Tl2Au2I3Br5 (space group P1), -1.5% (001) biaxial strain / r2SCAN+rVV10 / longest Tl bond length in the first coordination shell 4.309 angstrom / out-of-plane strain normal to (001) 1.049 %
TlCl2Br (space group Cm), at 1.5 GPa / HSE06+D3 / longest Tl bond length in the first coordination shell 2.712 angstrom / volume strain ε_V -9.658 %
KTlSeS (space group Ima2), +2.25% uniaxial strain along [010] / DFT-r2SCAN / longest Tl bond length in the first coordination shell 2.689 angstrom / mean transverse strain ε_trans -0.373 %